Computed values

transition-state theory on ωB97M-V//r²SCAN+rVV10 run on amorphous SiO₂ with 4.1 OH per 100 Å² of surface, W(CO)6 adsorbed on a full inhibitor layer of (dimethylamino)trimethylsilane (bound by SiMe3(NMe2) + H* → SiC3H9* + C2H7N; 2.8 per nm²), at a gas pressure of 10 Pa, in a 1.45 nm² simulation cell (remark: not checked against measurements; one patch of a glass that a learned potential made; the slab has a lower form; with estimated vibrations) finished: log10 θeq of the intact molecule at 250 °C, neglecting reactions = -7.7
rev-vdW-DF2//r²SCAN+rVV10 run on initially bare Si0.5Ge0.5(100), with buckled dimers (p(2×2)), after adsorbing 1.6 HCl per nm², removal of one surface atom as SiCl(g), 1.23 nm² cell (remark: not checked against measurements; an upper bound; one random arrangement of the alloy) finished: energy required for removal at the least strongly held site found, any ligands being taken from the surface = 4.62 eV